Simulation summary

Calculations on L10 iron palladium with EAM (force field) (remark: without LO-TO splitting) yield a highest optical phonon frequency at Γ of 243 cm-1.
With revPBE, we obtain for TiCoSi in P-62m ((0001) biaxial strain, ε = +1%) a V/N of 13.3 Å^3/atom.
Calculations on Ge2Bi2SeTe4 in Cm with MACE-MPA-0 (machine-learned potential) (remark: without LO-TO splitting) yield a highest optical phonon frequency at Γ of 175 cm-1.
Calculations on SnCdSTe in R3m with SCAN (remark: doubtful) yield an average DOS within approximately ±0.2 eV of the Fermi level of 0.056 states/eV per atom.